Computed values

Crystal & System & Theory & Remark & Result \\
\hline
unsupported 4-cation-layer slab model of the rutile (P42/mnm) TiO$_2$ (110) surface & (2×1) cell, 2 HCl(ads)/38 Å² on each side & r²SCAN on r²SCAN+rVV10 geometries & not checked against measurements; sensitive to the arrangement of H & magnitude of the difference between its faces' vacuum levels 0.02 eV \\
free-standing ($\bar{1}$11) slab of monoclinic (P21/c) HfO$_2$ with 5 cation layers & 44 Å² surface cell, 4 HF added to each of the top and bottom faces & PBEsol on r²SCAN+rVV10 geometries & not checked against measurements; sensitive to the arrangement of H & magnitude of the difference between its faces' vacuum levels 0.00 eV \\
free-standing ($\bar{1}$11) slab of monoclinic (P21/c) ZrO$_2$ with 5 cation layers & 44 Å² surface cell, 3 NH$_3$ added to each of the top and bottom faces & r²SCAN+rVV10 & not checked against measurements; sensitive to the arrangement of H & magnitude of the difference between its faces' vacuum levels 0.00 eV; change in ionisation energy from the bare film (from the bulk band edge, mean of both faces) -2.54 eV \\
unsupported 6-cation-layer slab model of the rutile (P42/mnm) SnO$_2$ (100) surface & (2×1) cell, 2 NH$_3$(ads)/30 Å² on each side & LDA on r²SCAN+rVV10 geometries & not checked against measurements; sensitive to the arrangement of H & magnitude of the difference between its faces' vacuum levels 0.00 eV \\
Pca2_1 Hf$_{0.5}$Zr$_{0.5}$O$_2$ (110) slab in vacuum (8 cation layers) & polar axis along c, alternating Hf and Zr planes, 5 H$_2$O adsorbed per 37 Å² surface cell on each side & r²SCAN+rVV10 & not checked against measurements; some molecules are loosely bound and turn easily; sensitive to the arrangement of H & magnitude of the difference between its faces' vacuum levels 0.00 eV; change in ionisation energy from the bare film (from the bulk band edge, mean of both faces) -0.41 eV \\
free-standing rock-salt (Fm-3m) MgO(110) slab with 10 cation layers & (2×2) cell, 7 H$_2$O(ads)/50 Å² on each side & LDA on r²SCAN+rVV10 geometries & not checked against measurements; some molecules are loosely bound and turn easily; sensitive to the arrangement of H & magnitude of the difference between its faces' vacuum levels 0.01 eV \\
isolated Al$_2$O$_3$(001) slab of 6 cation layers built from the θ phase (C2/m) & indices based on a 11.8 × 2.9 × 5.6 Å unit cell, 2×1 supercell, coverage of 2 HCl per 34 Å² on each side & PBEsol on r²SCAN+rVV10 geometries & not checked against measurements; sensitive to the arrangement of H & magnitude of the difference between its faces' vacuum levels 0.00 eV \\
a free-standing (101) film of 6 cation layers cut from rutile (P42/mnm) GeO2 & 2×1 cell, with 1 NH3 taken up on each face per 46 Å² cell & LDA on r²SCAN+rVV10 geometries & not checked against measurements; sensitive to the arrangement of H & magnitude of the difference between its faces' vacuum levels 0.00 eV \\
(010)-oriented freestanding β-Ga$_2$O$_3$ (C2/m) film 10 cation layers thick & indexed in a 12.2 × 3.0 × 5.8 Å basis, double-sided replacement of oxygen with NH, 3 per side per 69 Å² cell & LDA on r²SCAN+rVV10 geometries & not checked against measurements; sensitive to the arrangement of H & magnitude of the difference between its faces' vacuum levels 0.00 eV \\
a free-standing (10-10) film of 6 cation layers cut from wurtzite (P63mc) GaN & 2×1 cell, with 2 HF taken up on each face per 33 Å² cell & r²SCAN+rVV10 & not checked against measurements; sensitive to the arrangement of H & magnitude of the difference between its faces' vacuum levels 0.01 eV; change in ionisation energy from the bare film (from the bulk band edge, mean of both faces) 1.92 eV \\
free-standing (01-11) film of 6 cation layers cut from hexagonal (P-3m1) La2O3 & indexed on a 3.9 × 3.9 × 6.1 Å cell, 2×1 cell, with 3 × (O replaced by NH) on each face per 55 Å² cell & LDA on r²SCAN+rVV10 geometries & not checked against measurements; sensitive to the arrangement of H & magnitude of the difference between its faces' vacuum levels 0.00 eV \\